Task: estimate the GGA-PBEsol result for Ni6As2P [P-6, #174] ((0001) plane strained biaxially by +1.5%).
Answer: a 6.035 Å, c-axis length 3.371 Å, ρ 8.323 g/cc, average nearest-neighbor distance ⟨d_NN⟩ 2.281 Å, shortest Ni–neighbor distance in the first coordination shell 2.214 Å and maximum distance from Ni to its first-shell neighbors 2.875 Å